## Rh2CaGe2 [I4/mmm, No. 139], structure optimized with r2SCAN
r2SCAN + Boltzmann transport with a constant relaxation time results
remark: this method missed its lab check on Hall coefficients for a constant mean free path; the mean Hall coefficient's sign depends on the scattering that is assumed
295 K ordinary Hall coeff. (low field, B along a, − for electrons, + for holes): 4.03 ×10⁻¹⁰ m³/C
low-field ordinary Hall coefficient RH at 295 K for B ∥ c: -0.542 ×10⁻¹⁰ m³/C
direction-averaged initial slope dρ_H/dB of the ordinary Hall resistivity at 295 K (negative if electron-like): 2.50 ×10⁻¹⁰ m³/C

## Al3AuLa [I4mm, No. 107], structure optimized with r2SCAN
r2SCAN + spin-orbit coupling + Boltzmann transport with a constant mean free path results
remark: the same calculation in r2SCAN missed its lab check
295 K ordinary Hall coeff. (low field, B along a, − for electrons, + for holes): 3.33 ×10⁻¹⁰ m³/C
low-field ordinary Hall coefficient RH at 295 K for B ∥ c: 3.08 ×10⁻¹⁰ m³/C
direction-averaged initial slope dρ_H/dB of the ordinary Hall resistivity at 295 K (negative if electron-like): 3.25 ×10⁻¹⁰ m³/C

## ZrLiSe2 [P-3m1, No. 164], structure optimized with r2SCAN
LAK + Boltzmann transport with a constant relaxation time results
remark: the same calculation in r2SCAN missed its lab check on Hall coefficients for a constant mean free path; the lattice has imaginary phonons at 295 K in one or more functionals; so anisotropic that a polycrystal's value can lie far from the mean
295 K ordinary Hall coeff. (low field, B along a, − for electrons, + for holes): -0.596 ×10⁻¹⁰ m³/C
low-field ordinary Hall coefficient RH at 295 K for B ∥ c: -2.76 ×10⁻¹⁰ m³/C
direction-averaged initial slope dρ_H/dB of the ordinary Hall resistivity at 295 K (negative if electron-like): -1.32 ×10⁻¹⁰ m³/C

## Tl2Pt3 [P6_3/mmc, No. 194], structure optimized with r2SCAN
r2SCAN + spin-orbit coupling + Boltzmann transport with a constant mean free path results
remark: the same calculation in r2SCAN missed its lab check; the mean Hall coefficient's sign depends on the scattering that is assumed
295 K ordinary Hall coeff. (low field, B along a, − for electrons, + for holes): -28.7 ×10⁻¹⁰ m³/C
low-field ordinary Hall coefficient RH at 295 K for B ∥ c: 34.3 ×10⁻¹⁰ m³/C
direction-averaged initial slope dρ_H/dB of the ordinary Hall resistivity at 295 K (negative if electron-like): -7.72 ×10⁻¹⁰ m³/C

## Ir2CaB2 [Fddd, No. 70], relaxed using the r2SCAN functional, a the shortest axis and c the longest
r2SCAN + spin-orbit coupling + Boltzmann transport with a constant mean free path results
remark: the same calculation in r2SCAN missed its lab check; the mean Hall coefficient's sign depends on the scattering that is assumed; so anisotropic that a polycrystal's value can lie far from the mean
295 K ordinary Hall coeff. (low field, B along a, − for electrons, + for holes): 20.0 ×10⁻¹⁰ m³/C
low-field Hall coefficient R0 for H ∥ b at T = 295 K: 10.8 ×10⁻¹⁰ m³/C
low-field ordinary Hall coefficient RH at 295 K for B ∥ c: -10.5 ×10⁻¹⁰ m³/C
direction-averaged initial slope dρ_H/dB of the ordinary Hall resistivity at 295 K (negative if electron-like): 6.75 ×10⁻¹⁰ m³/C

## Al2Zr3 [P4_2/mnm, No. 136], structure optimized with r2SCAN
r2SCAN + spin-orbit coupling + Boltzmann transport with a constant relaxation time results
remark: the same calculation in r2SCAN missed its lab check on Hall coefficients for a constant mean free path; so anisotropic that a polycrystal's value can lie far from the mean
295 K ordinary Hall coeff. (low field, B along a, − for electrons, + for holes): 1.25 ×10⁻¹⁰ m³/C
low-field ordinary Hall coefficient RH at 295 K for B ∥ c: 5.38 ×10⁻¹⁰ m³/C
direction-averaged initial slope dρ_H/dB of the ordinary Hall resistivity at 295 K (negative if electron-like): 2.62 ×10⁻¹⁰ m³/C

## ZrKS2 [R-3m, No. 166], structure optimized with r2SCAN
HSE06 + Boltzmann transport with a constant mean free path results
remark: the same calculation in r2SCAN missed its lab check; the lattice has imaginary phonons at 295 K in one or more functionals; so anisotropic that a polycrystal's value can lie far from the mean; numerically unsure, as it hardly conducts in one direction
295 K ordinary Hall coeff. (low field, B along a, − for electrons, + for holes): -2.97 ×10⁻¹⁰ m³/C
low-field ordinary Hall coefficient RH at 295 K for B ∥ c: -4.47 ×10⁻¹⁰ m³/C
direction-averaged initial slope dρ_H/dB of the ordinary Hall resistivity at 295 K (negative if electron-like): -3.47 ×10⁻¹⁰ m³/C

## A15 RhNb3, structure optimized with r2SCAN
LAK + Boltzmann transport with a constant mean free path results
remark: the same calculation in r2SCAN missed its lab check
weak-field ordinary Hall coefficient at 295 K: 1.03 ×10⁻¹⁰ m³/C

## Ni7Y3B2 [P6_3/mmc, No. 194], structure optimized with r2SCAN
LAK + Boltzmann transport with a constant relaxation time results
remark: the same calculation in r2SCAN missed its lab check on Hall coefficients for a constant mean free path
295 K ordinary Hall coeff. (low field, B along a, − for electrons, + for holes): -3.06 ×10⁻¹⁰ m³/C
low-field ordinary Hall coefficient RH at 295 K for B ∥ c: -3.09 ×10⁻¹⁰ m³/C
direction-averaged initial slope dρ_H/dB of the ordinary Hall resistivity at 295 K (negative if electron-like): -3.07 ×10⁻¹⁰ m³/C

## Ta6S [P-1, No. 2], r2SCAN-relaxed structure, a < c < b
PBEsol + Boltzmann transport with a constant relaxation time results
remark: the same calculation in r2SCAN missed its lab check on Hall coefficients for a constant mean free path; the mean Hall coefficient's sign depends on the scattering that is assumed
direction-averaged initial slope dρ_H/dB of the ordinary Hall resistivity at 295 K (negative if electron-like): -4.12 ×10⁻¹⁰ m³/C

## ScPtGe [Pnma], r2SCAN structure, axes b < a < c
PBEsol + Boltzmann transport with a constant mean free path results
remark: the same calculation in r2SCAN missed its lab check; so anisotropic that a polycrystal's value can lie far from the mean
295 K ordinary Hall coeff. (low field, B along a, − for electrons, + for holes): 3.12 ×10⁻¹⁰ m³/C
low-field Hall coefficient R0 for H ∥ b at T = 295 K: 1.75 ×10⁻¹⁰ m³/C
low-field ordinary Hall coefficient RH at 295 K for B ∥ c: 2.11 ×10⁻¹⁰ m³/C
direction-averaged initial slope dρ_H/dB of the ordinary Hall resistivity at 295 K (negative if electron-like): 2.33 ×10⁻¹⁰ m³/C

## Ni2LiSi [Fm-3m, No. 225]
PBEsol + Boltzmann transport with electron-phonon scattering results
remark: the same calculation in r2SCAN missed its lab check on Hall coefficients for a constant mean free path
weak-field ordinary Hall coefficient at 295 K: 0.708 ×10⁻¹⁰ m³/C
phonon-limited μH(295 K): 12 cm²/Vs

## Lu3Ir [Pnma], r2SCAN structure, axes c < a < b
LAK + Boltzmann transport with a constant relaxation time results
remark: the same calculation in r2SCAN missed its lab check on Hall coefficients for a constant mean free path; the mean Hall coefficient's sign depends on the scattering that is assumed
295 K ordinary Hall coeff. (low field, B along a, − for electrons, + for holes): -1.06 ×10⁻¹⁰ m³/C
low-field Hall coefficient R0 for H ∥ b at T = 295 K: 4.31 ×10⁻¹⁰ m³/C
low-field ordinary Hall coefficient RH at 295 K for B ∥ c: 3.15 ×10⁻¹⁰ m³/C
direction-averaged initial slope dρ_H/dB of the ordinary Hall resistivity at 295 K (negative if electron-like): 2.13 ×10⁻¹⁰ m³/C

## B2 HgLi, structure optimized with r2SCAN
LAK + Boltzmann transport with a constant mean free path results
remark: the same calculation in r2SCAN missed its lab check
weak-field ordinary Hall coefficient at 295 K: -0.695 ×10⁻¹⁰ m³/C

## Bi2Pd2Sr [P2_1/m, No. 11], r2SCAN-optimized geometry with lattice parameters b < a < c
r2SCAN + Boltzmann transport with a constant relaxation time results
remark: this method missed its lab check on Hall coefficients for a constant mean free path; without dispersion, so weakly bound layers or chains may lie too far apart; a component's sign depends on the scattering that is assumed; so anisotropic that a polycrystal's value can lie far from the mean
direction-averaged initial slope dρ_H/dB of the ordinary Hall resistivity at 295 K (negative if electron-like): 3.84 ×10⁻¹⁰ m³/C

## La3Ga [Pm-3m], r2SCAN structure
r2SCAN + Boltzmann transport with a constant mean free path results
remark: this method missed its lab check; the lattice has imaginary phonons at 295 K in one or more functionals
weak-field ordinary Hall coefficient at 295 K: -1.51 ×10⁻¹⁰ m³/C

## ReTiSi [P-62m, No. 189], structure optimized with r2SCAN
LAK + Boltzmann transport with a constant mean free path results
remark: the same calculation in r2SCAN missed its lab check; so anisotropic that a polycrystal's value can lie far from the mean
295 K ordinary Hall coeff. (low field, B along a, − for electrons, + for holes): 13.4 ×10⁻¹⁰ m³/C
low-field ordinary Hall coefficient RH at 295 K for B ∥ c: 21.8 ×10⁻¹⁰ m³/C
direction-averaged initial slope dρ_H/dB of the ordinary Hall resistivity at 295 K (negative if electron-like): 16.2 ×10⁻¹⁰ m³/C

## Re3P4 [C2/m, No. 12], relaxed using the r2SCAN functional, b the shortest axis and a the longest
LAK + Boltzmann transport with a constant relaxation time results
remark: the same calculation in r2SCAN missed its lab check on Hall coefficients for a constant mean free path; the mean Hall coefficient's sign depends on the scattering that is assumed; so anisotropic that a polycrystal's value can lie far from the mean
direction-averaged initial slope dρ_H/dB of the ordinary Hall resistivity at 295 K (negative if electron-like): 0.259 ×10⁻¹⁰ m³/C

## Rh2Y3Si3 [Cmcm, No. 63], relaxed using the r2SCAN functional, a the shortest axis and c the longest
LAK + Boltzmann transport with a constant mean free path results
remark: the same calculation in r2SCAN missed its lab check; the mean Hall coefficient's sign depends on the scattering that is assumed
295 K ordinary Hall coeff. (low field, B along a, − for electrons, + for holes): -7.32 ×10⁻¹⁰ m³/C
low-field Hall coefficient R0 for H ∥ b at T = 295 K: -2.98 ×10⁻¹⁰ m³/C
low-field ordinary Hall coefficient RH at 295 K for B ∥ c: 0.439 ×10⁻¹⁰ m³/C
direction-averaged initial slope dρ_H/dB of the ordinary Hall resistivity at 295 K (negative if electron-like): -3.29 ×10⁻¹⁰ m³/C

## La3Sn5 [Cmcm], r2SCAN structure, axes b < a < c
LAK + Boltzmann transport with a constant mean free path results
remark: the same calculation in r2SCAN missed its lab check
295 K ordinary Hall coeff. (low field, B along a, − for electrons, + for holes): -4.94 ×10⁻¹⁰ m³/C
low-field Hall coefficient R0 for H ∥ b at T = 295 K: -10.5 ×10⁻¹⁰ m³/C
low-field ordinary Hall coefficient RH at 295 K for B ∥ c: -2.45 ×10⁻¹⁰ m³/C
direction-averaged initial slope dρ_H/dB of the ordinary Hall resistivity at 295 K (negative if electron-like): -5.95 ×10⁻¹⁰ m³/C

## Pd2YGe [Pnma, No. 62], r2SCAN-optimized geometry, lattice parameters a > b > c
r2SCAN + spin-orbit coupling + Boltzmann transport with a constant relaxation time results
remark: the same calculation in r2SCAN missed its lab check on Hall coefficients for a constant mean free path; so anisotropic that a polycrystal's value can lie far from the mean
295 K ordinary Hall coeff. (low field, B along a, − for electrons, + for holes): -12.8 ×10⁻¹⁰ m³/C
low-field Hall coefficient R0 for H ∥ b at T = 295 K: 3.48 ×10⁻¹⁰ m³/C
low-field ordinary Hall coefficient RH at 295 K for B ∥ c: -9.82 ×10⁻¹⁰ m³/C
direction-averaged initial slope dρ_H/dB of the ordinary Hall resistivity at 295 K (negative if electron-like): -6.39 ×10⁻¹⁰ m³/C

## rock-salt scandium monophosphide, structure optimized with r2SCAN
LAK + Boltzmann transport with a constant relaxation time results
remark: the same calculation in r2SCAN missed its lab check on Hall coefficients for a constant mean free path; the mean Hall coefficient's sign depends on the scattering that is assumed
weak-field ordinary Hall coefficient at 295 K: 1.54 ×10⁻¹⁰ m³/C

## calcium nickel nitride [P4_2/mmc, No. 131], structure optimized with r2SCAN
PBEsol + Boltzmann transport with a constant mean free path results
remark: the same calculation in r2SCAN missed its lab check; a component's sign depends on the scattering that is assumed; so anisotropic that a polycrystal's value can lie far from the mean; numerically unsure, as it hardly conducts in one direction
295 K ordinary Hall coeff. (low field, B along a, − for electrons, + for holes): 3.44 ×10⁻¹⁰ m³/C
low-field ordinary Hall coefficient RH at 295 K for B ∥ c: -0.099 ×10⁻¹⁰ m³/C
direction-averaged initial slope dρ_H/dB of the ordinary Hall resistivity at 295 K (negative if electron-like): 2.26 ×10⁻¹⁰ m³/C

## OsLa3 [Pnma, No. 62], r2SCAN-optimized geometry with lattice parameters c < a < b
PBEsol + Boltzmann transport with a constant mean free path results
remark: the same calculation in r2SCAN missed its lab check
295 K ordinary Hall coeff. (low field, B along a, − for electrons, + for holes): -7.17 ×10⁻¹⁰ m³/C
low-field Hall coefficient R0 for H ∥ b at T = 295 K: -5.28 ×10⁻¹⁰ m³/C
low-field ordinary Hall coefficient RH at 295 K for B ∥ c: -5.70 ×10⁻¹⁰ m³/C
direction-averaged initial slope dρ_H/dB of the ordinary Hall resistivity at 295 K (negative if electron-like): -6.05 ×10⁻¹⁰ m³/C

## Al8Mo3 [C2/m], r2SCAN structure, axes b < a < c
r2SCAN + spin-orbit coupling + Boltzmann transport with a constant mean free path results
remark: the same calculation in r2SCAN missed its lab check; its Fermi surface is small, so slight doping could change this greatly; it has a gap, or nearly one, in some functional, so may be no metal; a component's sign depends on the scattering that is assumed
direction-averaged initial slope dρ_H/dB of the ordinary Hall resistivity at 295 K (negative if electron-like): -131 ×10⁻¹⁰ m³/C

## B2 RhHf, structure optimized with r2SCAN
LAK + Boltzmann transport with a constant mean free path results
remark: the same calculation in r2SCAN missed its lab check; the lattice has imaginary phonons at 295 K in one or more functionals
weak-field ordinary Hall coefficient at 295 K: -0.725 ×10⁻¹⁰ m³/C

## D022 VNi3 [I4/mmm]
RPBE + Boltzmann transport with electron-phonon scattering results
remark: the same calculation in r2SCAN missed its lab check on Hall coefficients for a constant mean free path
295 K ordinary Hall coeff. (low field, B along a, − for electrons, + for holes): 2.07 ×10⁻¹⁰ m³/C
low-field ordinary Hall coefficient RH at 295 K for B ∥ c: 2.52 ×10⁻¹⁰ m³/C
direction-averaged initial slope dρ_H/dB of the ordinary Hall resistivity at 295 K (negative if electron-like): 2.22 ×10⁻¹⁰ m³/C
phonon-limited Hall mobility at 295 K from direction-averaged transport coefficients: 14 cm²/Vs

## Cu4Zr3Ge2 [P-62m, No. 189], structure optimized with r2SCAN
PBEsol + Boltzmann transport with a constant mean free path results
remark: the same calculation in r2SCAN missed its lab check
295 K ordinary Hall coeff. (low field, B along a, − for electrons, + for holes): -11.5 ×10⁻¹⁰ m³/C
low-field ordinary Hall coefficient RH at 295 K for B ∥ c: -6.84 ×10⁻¹⁰ m³/C
direction-averaged initial slope dρ_H/dB of the ordinary Hall resistivity at 295 K (negative if electron-like): -9.96 ×10⁻¹⁰ m³/C

## B1 silver monofluoride, structure optimized with r2SCAN
r2SCAN + Boltzmann transport with a constant mean free path results
remark: this method missed its lab check; its Fermi surface is small, so slight doping could change this greatly; it has a gap, or nearly one, in some functional, so may be no metal; the lattice has imaginary phonons at 295 K in one or more functionals; the bands' parts of the mean Hall coefficient nearly cancel, so unequal scattering could change even its sign
weak-field ordinary Hall coefficient at 295 K: -146 ×10⁻¹⁰ m³/C

## PtMo [Pmma, No. 51], r2SCAN-optimized geometry with lattice parameters b < a < c
PBEsol + Boltzmann transport with a constant mean free path results
remark: the same calculation in r2SCAN missed its lab check; so anisotropic that a polycrystal's value can lie far from the mean
295 K ordinary Hall coeff. (low field, B along a, − for electrons, + for holes): 1.65 ×10⁻¹⁰ m³/C
low-field Hall coefficient R0 for H ∥ b at T = 295 K: 1.49 ×10⁻¹⁰ m³/C
low-field ordinary Hall coefficient RH at 295 K for B ∥ c: 0.618 ×10⁻¹⁰ m³/C
direction-averaged initial slope dρ_H/dB of the ordinary Hall resistivity at 295 K (negative if electron-like): 1.25 ×10⁻¹⁰ m³/C

## Heusler InNi2Mg, structure optimized with r2SCAN
PBEsol + Boltzmann transport with a constant mean free path results
remark: the same calculation in r2SCAN missed its lab check; the mean Hall coefficient's sign depends on the scattering that is assumed
weak-field ordinary Hall coefficient at 295 K: 0.075 ×10⁻¹⁰ m³/C

## GaPtLa [Pnma, No. 62], r2SCAN-optimized geometry with lattice parameters b < a < c
HSE06 + Boltzmann transport with a constant mean free path results
remark: the same calculation in r2SCAN missed its lab check; the mean Hall coefficient's sign depends on the scattering that is assumed
295 K ordinary Hall coeff. (low field, B along a, − for electrons, + for holes): 0.110 ×10⁻¹⁰ m³/C
low-field Hall coefficient R0 for H ∥ b at T = 295 K: -3.79 ×10⁻¹⁰ m³/C
low-field ordinary Hall coefficient RH at 295 K for B ∥ c: -1.25 ×10⁻¹⁰ m³/C
direction-averaged initial slope dρ_H/dB of the ordinary Hall resistivity at 295 K (negative if electron-like): -1.65 ×10⁻¹⁰ m³/C